Calculated properties

[PBE] half-Heusler AuScSn in F-43m, Ti-for-Sc substitution, 1 in 8: lattice parameter along the a axis = 6.493 Å, doped-site bond distance d_avg, averaged over the 4 nearest neighbours = 2.766 Å, lattice volume change on a per-atom basis = -0.864 %